Simulation summary

Nb2Ru3Ni3Al4 (P1, no. 1), neutral Nb on the Ru site (site 1 of 3), 36-atom simulation cell, with respect to the elemental phases | r2SCAN+rVV10 | defect formation energy: 1.1 eV
Cu2Sb-type MnAlGe, substitutional Co on the Al site, on 1 of 8 sublattice sites | r²SCAN | lattice constant a: 3.830 Å | lattice constant c: 5.984 Å | mean distance from the doped site to its 9 nearest neighbours: 2.589 Å | change in volume per atom: -1.348 %
MgCd2HgS4 (I-42m, no. 121), substitutional Ag on the Mg site, on 1 of 4 sublattice sites | PBEsol+D3(BJ) (remark: doubtful) | net spin moment of the cell: 0.060 μB | largest spin moment on one atom: 0.012 μB
Cu9Al4 (P-43m) | GGA-PBEsol | density of states within about 0.4 eV of the Fermi level: 0.185 states/eV per atom
Ag2Cu2TeO6(010) slab (C2/m, no. 12), 13.2 Å thick film | HSEsol (remark: not the ground state; doubtful: this k-mesh is coarse for a metal) | electron affinity: 4.2 eV
WNi3(0001) slab (P6_3/mmc, no. 194), 8.4 Å thick film | MS-B86bl | work function: 5.1 eV
Ga5As2Sb3 (Cm) | SevenNet-0 (machine-learned potential) | volume: 27 Å³ per atom
MgLaAgIn(110) slab (F-43m, no. 216), 10.3 Å thick film | optB86b-vdW (remark: doubtful) | density of states within about 0.2 eV of the Fermi level: 0.692 states/eV per atom
Pt5Ni4 (I4/mmm), (110) surface, 17.0 Å film | GGA-PBEsol | density of states within about 0.2 eV of the Fermi level: 1.577 states/eV per atom | spin polarisation near the Fermi level: -46.85 % | largest spin moment on one atom: 0.797 μB
Rb2ZrCl4Br2 (C2/m), (010) surface, 3.6 Å film | LDA | ionization potential: 6.9 eV
HfPd3Ga2 (P-3m1, no. 164), substitutional Cu on the Pd site (next to 7 Ga, 1 Hf and 6 Pd), on 1 of 18 sublattice sites | GGA-PBEsol | substitution energy: 1.2 eV
Zr3Ge (P1, no. 1), neutral Zr interstitial, cell size N_atoms = 32 | r2SCAN+D3(BJ)-ATM | density of states within about 0.4 eV of the Fermi level: 0.849 states/eV per atom
NaMg2AlSe4(100) slab (I-42m, no. 121), 9.4 Å thick film | r²SCAN | ionization potential: 5.8 eV
KAgF3(100) slab (Pnma, no. 62), 12.3 Å thick film | r2SCAN-L | calculated band gap: 0.0 eV
HfSeTe, neutral Se vacancy (site 2 of 3) in a sheet, 27-atom simulation cell, with respect to the elemental phases | GGA-PBEsol | defect formation energy: 3.3 eV
Sn2Pt2S7Te (Cm, no. 8), neutral Te on the Sn site (next to 5 S and 1 Te), cell size N_atoms = 24 | evGW0@r2SCAN (remark: doubtful) | calculated widest gap near the Fermi level: 0.896 eV | calculated gap between filled and empty levels: 0.896 eV